Simulation summary

With harmonic transition-state theory on optB88-vdW//rev-vdW-DF2, we obtain for the elementary step cyclo[CCH(O)CH2CH2CHCHCH2CH2]* + O* -> cyclo[CCH(O)CH2CH2CCHCH2CH2]* + OH* on the Ir(100) surface (remark: the same calculation in rev-vdW-DF2 missed its lab check on barriers) a lg(kf/s⁻¹) at 200 °C, site-normalised, unit coverages of -0.2, a lg(kf/s⁻¹) at 300 °C, site-normalised, unit coverages of 2.2, a lg(kf/s⁻¹) at 400 °C, site-normalised, unit coverages of 3.8 and a log10(k_rev/s⁻¹) at 300 °C, per site at unit coverages of -2.8.